DFT results

With HSE06, we obtain for C30H22Cl2N2O4Pt (P-1) a computed direct gap E_g^dir of 3.25 eV, a computed fundamental gap including spin–orbit effects of 3.05 eV and a computed direct band gap with SOC of 3.05 eV.